Simulation summary

LiAcOBr<sub>2</sub> (P4/nmm) by r2SCAN -> formation energy from the elements -2.6 eV atom⁻¹